{"compound": "Fe2AsI", "space_group": "P4mm, #99", "system": "nanosheet, 4L", "method": "PBE+D3(BJ)", "cleavage energy [J/m²]": 0.69}
{"compound": "TiNbRu4Al2", "space_group": "R-3m, #166", "method": "GGA-PBEsol", "volume [Å³ per atom]": 14.0}
{"compound": "BeTiB", "space_group": "P-6m2, #187", "method": "PET-OMAD-S (machine-learned potential)", "formation energy [eV per atom]": -0.59}
{"compound": "titanium monosilicide", "system": "slab cut parallel to the (001) plane, ~10 Å thick, outermost Si replaced by C", "method": "DFT-LDA", "mean distance to the nearest neighbour [Å]": 2.291, "height between the outermost atoms [Å]": 8.344, "distance from a replaced site to the nearest atom of the rest of the film [Å]": 2.089}
{"compound": "mercury(II) telluride", "system": "slab cut parallel to the (110) plane, ~7 Å thick, outermost Te replaced by Se", "method": "r²SCAN", "ionization potential [eV]": 5.58}
{"compound": "Au2AlGa3", "space_group": "Pn-3m", "method": "GGA-PBEsol", "volume [Å³ per atom]": 18.4}
{"compound": "rhombohedral trinickel disulphide(0001)", "system": "t_film = 9.5 Å", "method": "RPBE", "remark": "doubtful: it includes the strain energy of another functional's geometry", "surface energy [J/m²]": 1.01}
{"compound": "FeCoPtNi", "space_group": "Cm", "method": "PET-OMat-S (machine-learned potential)", "shear modulus (Hill average) [GPa]": 82.45, "Young's modulus (Hill average) [GPa]": 210.2, "highest zone-centre vibration of the computed cell [cm⁻¹]": 264.6, "energy of mixing from FePt2Ni and FeCo2Ni in the Pmm2 structure [meV/atom]": -16.25}
{"compound": "ScSn3(0001)", "space_group": "P6_3/mmc, #194", "system": "t_film = 8.4 Å", "method": "r²SCAN", "mean distance to the nearest neighbour [Å]": 3.058, "distance between the film's outermost nuclei [Å]": 5.686, "shortest distance between two atoms [Å]": 2.966}
{"compound": "ordered Ge0.2Si0.8C", "space_group": "Cm, #8", "system": "neutral C-site vacancy (site 3 of 5), supercell size: 30 atoms, reference: pure elements", "method": "PBE+D3(BJ)", "remark": "doubtful: it includes the strain energy of another functional's geometry", "formation energy [eV]": 4.43}
{"compound": "ordered Mg0.5Cd0.5Se0.75Te0.25(11-20)", "space_group": "P3m1, #156", "system": "t_film = 11.0 Å", "method": "RPBE", "ionization potential [eV]": 5.69}
{"compound": "AlCu", "space_group": "P-6m2", "system": "(11-20) surface, 4.1 Å film", "method": "GGA-PBEsol", "density of states within about 0.2 eV of the Fermi level [states/eV per atom]": 0.429}
{"compound": "SbBN2", "space_group": "P-3m1, #164", "system": "neutral Sb-site vacancy, supercell size: 32 atoms, reference: pure elements", "method": "MACE-MPA-0 (machine-learned potential)", "remark": "doubtful: it includes the strain energy of another functional's geometry", "formation energy [eV]": -0.28}
{"compound": "WTiO4", "space_group": "Pnc2, #30", "system": "neutral O-site vacancy (next to 1 Ti and 2 W), 24-atom host supercell", "method": "GGA-PBEsol", "mean outward shift of the defect site's first shell of neighbours [Å]": -0.115, "largest shift of a host atom [Å]": 0.299}
{"compound": "Sn2PtSSe5", "space_group": "Cm", "method": "PBE+D3(BJ)", "hole mass (harmonic mean over directions) [m_e]": 0.225}
{"compound": "rhombohedral tetraaluminium tricarbide(11-20)", "space_group": "R-3m, #166", "system": "t_film = 5.0 Å", "method": "HSE", "electron affinity [eV]": 4.17}